Simulation summary

| compound | system | theory | remark | overall reaction energy from the free gas molecule and guest-free glass to the product (negative if downhill) [eV] |
|---|---|---|---|---|
| borosilicate glass with four B to 15 Si (modelled as Si30B8O72) | reaction B-O + HCl → B-Cl + H-O of one molecule with one B-O bond, lowest found in a search over such bonds | rev-vdW-DF2 on r2SCAN+rVV10 geometries | the same calculation in r2SCAN+rVV10 missed its lab check on reaction energies; the glass is a bond-switching model | -0.43 |